Computed values

compound; case; functional; remark; result
TiN(111), with a full layer of O in the places of the next N, and H on one O in three; tricarbonyl(1,3-cyclohexadiene)ruthenium adsorbed, 0.93 nm² cell; r²SCAN+rVV10; -; "Δμ per cell on adsorption (positive for positive end outward) 0.00 e Å; work function change ΔΦ on adsorption 0.01 eV; ZPE correction to E_ads 0.03 eV; adsorption entropy from harmonic vibrational frequencies at 250 °C and 1 bar -195 J/(mol K)"
pristine W(110); benzaldehyde adsorbed, 1.13 nm² cell; r²SCAN+rVV10; -; "Δμ per cell on adsorption (positive for positive end outward) 0.47 e Å; work function change ΔΦ on adsorption -0.76 eV; ZPE correction to E_ads -0.10 eV; adsorption entropy from harmonic vibrational frequencies at 250 °C and 1 bar -228 J/(mol K)"
pristine C54-TiSi2(001); tetrakis(ethylmethylamido)hafnium adsorbed, 1.57 nm² cell; r²SCAN+rVV10; "includes a rearrangement of the surface; the slab has a lower form"; "Δμ per cell on adsorption (positive for positive end outward) 0.62 e Å; work function change ΔΦ on adsorption -0.74 eV; ZPE correction to E_ads 0.09 eV; adsorption entropy from harmonic vibrational frequencies at 250 °C and 1 bar -293 J/(mol K)"
methylated a-SiO2 slab modeling SiOCH, bearing 2.8 Si-CH3 groups and 1.4 OH groups per nm²; "H2 adsorbed on a full inhibitor layer of methanesulfonic acid (bound by MeSO3H + OH* → CH3SO3* + H2O; 0.7 per nm²), 1.45 nm² cell"; r²SCAN+rVV10; "one patch of a glass that a learned potential made; the slab may have a lower form"; "Δμ per cell on adsorption (positive for positive end outward) -0.03 e Å; ZPE correction to E_ads 0.04 eV; adsorption entropy from harmonic vibrational frequencies at 250 °C and 1 bar -57 J/(mol K)"
hydroxylated monoclinic ZrO2(-111), with 4.5 bridging OH per nm²; bis(acetylacetonato)dioxomolybdenum adsorbed, 1.33 nm² cell; r²SCAN+rVV10; includes a rearrangement of the surface; "Δμ per cell on adsorption (positive for positive end outward) 0.89 e Å; ZPE correction to E_ads 0.07 eV"
amorphous TiO2 with 4.1 OH per nm²; MoF6 adsorbed, 1.46 nm² cell; r²SCAN+rVV10; one patch of a glass that a learned potential made; "Δμ per cell on adsorption (positive for positive end outward) -0.30 e Å; ZPE correction to E_ads 0.10 eV; adsorption entropy from harmonic vibrational frequencies at 250 °C and 1 bar -195 J/(mol K)"
OH-terminated amorphous Al2O3 (7.2 OH nm⁻²); pyrrole adsorbed, 1.11 nm² cell; r²SCAN+rVV10; "includes a surface proton's move; one patch of a glass that a learned potential made; the slab has a lower form"; "Δμ per cell on adsorption (positive for positive end outward) -0.05 e Å; ZPE correction to E_ads 0.05 eV; adsorption entropy from harmonic vibrational frequencies at 250 °C and 1 bar -160 J/(mol K)"
H-terminated Si(100)-(2×1), one H per surface dimer atom; (2,4-dimethylpentadienyl)(ethylcyclopentadienyl)ruthenium adsorbed, 1.18 nm² cell; r²SCAN+rVV10; crowded by its periodic images; "Δμ per cell on adsorption (positive for positive end outward) 0.33 e Å; ZPE correction to E_ads 0.01 eV; adsorption entropy from harmonic vibrational frequencies at 250 °C and 1 bar -189 J/(mol K)"
bare Cu(111); acetic acid adsorbed, 0.88 nm² cell; r²SCAN+rVV10; -; "Δμ per cell on adsorption (positive for positive end outward) 0.54 e Å; work function change ΔΦ on adsorption -1.10 eV; ZPE correction to E_ads 0.00 eV; adsorption entropy from harmonic vibrational frequencies at 250 °C and 1 bar -150 J/(mol K)"
AlN(0001), with NH2 on three in four of the top Al atoms and NH3 on the rest; RuO4 adsorbed, 1.00 nm² cell; r²SCAN+rVV10; the polar slab has an unscreened field; "Δμ per cell on adsorption (positive for positive end outward) -0.27 e Å; ZPE correction to E_ads 0.01 eV; adsorption entropy from harmonic vibrational frequencies at 250 °C and 1 bar -135 J/(mol K)"
pristine Mo(110); "H2 adsorbed on a full inhibitor layer of benzenethiol (bound by PhSH → C6H5* + S* + ½ H2; 2.0 per nm²), 1.54 nm² cell"; r²SCAN+rVV10; -; "Δμ per cell on adsorption (positive for positive end outward) 0.00 e Å; work function change ΔΦ on adsorption 0.00 eV; ZPE correction to E_ads 0.05 eV; adsorption entropy from harmonic vibrational frequencies at 250 °C and 1 bar -71 J/(mol K)"
β-Si3N4(0001) slab carrying 6.0 OH and 6.0 NH surface groups per nm²; tris(acetylacetonato)ruthenium adsorbed, 1.50 nm² cell; r²SCAN+rVV10; "a lower, reacted state exists; the slab has a lower form"; "Δμ per cell on adsorption (positive for positive end outward) 1.04 e Å; ZPE correction to E_ads 0.03 eV; adsorption entropy from harmonic vibrational frequencies at 250 °C and 1 bar -230 J/(mol K)"
OH-terminated amorphous Ta2O5 (4.7 OH nm⁻²); bis(ethylcyclopentadienyl)ruthenium adsorbed, 1.27 nm² cell; r²SCAN+rVV10; "one patch of a glass that a learned potential made; the slab has a lower form"; "Δμ per cell on adsorption (positive for positive end outward) 0.16 e Å; ZPE correction to E_ads 0.04 eV; adsorption entropy from harmonic vibrational frequencies at 250 °C and 1 bar -188 J/(mol K)"
bare Ru(0001); "H2O adsorbed on a full inhibitor layer of acetylacetone (enol) (bound by Hacac → C5H7O2* + ½ H2; 2.5 per nm²), 1.57 nm² cell"; r²SCAN+rVV10; -; "Δμ per cell on adsorption (positive for positive end outward) 0.11 e Å; work function change ΔΦ on adsorption -0.13 eV; ZPE correction to E_ads 0.12 eV; adsorption entropy from harmonic vibrational frequencies at 250 °C and 1 bar -159 J/(mol K)"
model Ru native oxide: disordered RuO2 overlayer on Ru(0001), 3.8 OH per nm²; aniline adsorbed, 1.57 nm² cell; r²SCAN+rVV10; one patch of a glass that a learned potential made; "Δμ per cell on adsorption (positive for positive end outward) 0.57 e Å; work function change ΔΦ on adsorption -0.64 eV; ZPE correction to E_ads 0.10 eV; adsorption entropy from harmonic vibrational frequencies at 250 °C and 1 bar -195 J/(mol K)"
pristine amorphous HfO2; tetrakis(ethylmethylamido)hafnium adsorbed, 1.19 nm² cell; r²SCAN+rVV10; "crowded by its periodic images; one patch of a glass that a learned potential made; the adsorbed molecule has a nearly broken bond"; "Δμ per cell on adsorption (positive for positive end outward) 0.28 e Å; ZPE correction to E_ads 0.07 eV; adsorption entropy from harmonic vibrational frequencies at 250 °C and 1 bar -277 J/(mol K)"